DFT results

Calculations on tetragonal silver tungsten selenide Ag₂WSe₄ [No. 121] with r²SCAN and r²SCAN+rVV10 yield a refractive index for light polarized perpendicular to the c axis of 2.684 and an index of refraction for c-polarized light of 2.524.

Calculations on monoclinic NaZnPO₄ [No. 14] with r2SCAN yield a vibrational contribution to the free energy at 50 K of 81 meV atom⁻¹, a vibrational contribution to the free energy at 100 K of 79 meV atom⁻¹, a vibrational contribution to the free energy at 200 K of 69 meV atom⁻¹, a vibrational contribution to the free energy at 298 K of 51 meV atom⁻¹, a vibrational contribution to the free energy at 600 K of -34 meV atom⁻¹ and a vibrational contribution to the free energy at 1000 K of -201 meV atom⁻¹.

With r2SCAN, we obtain for cubic vanadium ruthenium arsenide VRuAs [No. 216] a largest ωLO among the polar modes of 337 cm^-1.

With r²SCAN+U, we obtain for orthorhombic sodium nickel oxide Na₂NiO₂ [No. 36] (T = 600 K) a phonon thermal conductivity of 4.6 W/(m K), an isotopically pure lattice thermal conductivity of 4.7 W/(m K), a lattice thermal conductivity including grain-boundary scattering (100 nm grains) of 4.2 W/(m K), a lattice component of thermal diffusivity of 1.4 mm²/s, a volumetric heat capacity at constant volume of 3.37 MJ/(m³ K) and a Cv-weighted anharmonic phonon linewidth as % of frequency of 4.8.

With r²SCAN+rVV10, we obtain for orthorhombic barium scandium aluminum telluride Ba₂ScAlTe₅ [No. 36] (remark: without LO-TO splitting) an ω_max(Γ) of 357 cm^-1.

Calculations on electrons in the conduction band of monoclinic yttrium zirconium fluoride YZrF₇ [No. 4] with r²SCAN with spin–orbit coupling yield a thermopower S with 1e+18 carriers/cm³ at 300 K of -681 uV/K, a thermopower S with 1e+19 carriers/cm³ at 300 K of -483 uV/K, a thermopower S with 1e+20 carriers/cm³ at 300 K of -288 uV/K and a thermopower S with 1e+21 carriers/cm³ at 300 K of -110 uV/K.

With r2SCAN, we obtain for La2SF4 [R-3m] an αe of 4.79, an electron polaron stabilization energy of 233 meV, a polaron-renormalized electron effective mass of 6.7 m_0, a Fröhlich polaron coupling constant for holes of 5.12, a hole polaron binding energy of 251 meV and an average LO phonon energy of 45 meV.

Calculations on PbSbO2I [Cmcm] with r2SCAN yield a temperature derivative of the conduction band minimum energy at 300 K without thermal expansion of -0.14 meV/K, a fixed-lattice zero-point renormalisation of the conduction band edge of -72 meV and a conduction band edge shift at 300 K (fixed lattice) of -91 meV.

Calculations on K6MnSe4 [P63mc] with r²SCAN+rVV10 yield a K RMS displacement per axis at 0 K of 0.066 angstrom, a Mn RMS displacement per axis at 0 K of 0.050 angstrom and a Se RMS displacement per axis at 0 K of 0.050 angstrom.

Calculations on electrons in the conduction band of tetragonal silver copper aluminum telluride AgCuAl₂Te₄ [No. 121] with r²SCAN with spin–orbit coupling (remark: The undoped crystal's own electrons and holes change the coefficient by 10 μV/K or more up to 10¹⁸ per cm³ at 900 K, and the second set's often at heavier doping and lower temperature too. Those values hang on the gap, and on giving electrons and holes the same relaxation time. r2SCAN usually makes a gap too narrow. HSE06 gives these bands a gap of 1.30 eV) yield a thermopower S with 1e+18 carriers/cm³ at 900 K of -536 uV/K, a thermopower S with 1e+19 carriers/cm³ at 900 K of -355 uV/K, a thermopower S with 1e+20 carriers/cm³ at 900 K of -191 uV/K and a thermopower S with 1e+21 carriers/cm³ at 900 K of -95 uV/K.

With HSE06 with spin–orbit coupling, we obtain for holes in the valence band of monoclinic RhAsP [No. 14] a (S²σ/τ)_max at T = 300 K subject to abs(S) ≥ 100 μV/K of 10 ×10¹⁰ W/(m K² s) and a (S²σ/τ)_max at T = 600 K subject to abs(S) ≥ 100 μV/K of 40 ×10¹⁰ W/(m K² s).

With r²SCAN+rVV10, we obtain for orthorhombic C₂H₈B₂F₆LiNO [No. 63] (remark: without LO-TO splitting) an ω_max(Γ) of 3711 cm^-1.